HfPb2SiO8 (I-4m2) by rMGGAC → hole eff. mass (directional harmonic avg.) 4.094 m₀
monoclinic Mo2 Se3 Te5 W2 (Pm) by rev-vdW-DF2 → hole eff. mass (directional harmonic avg.) 1.305 m₀, alloy formation enthalpy from the P-6m2 parent compounds WMoSe4 and WMoTe4 22.44 meV atom⁻¹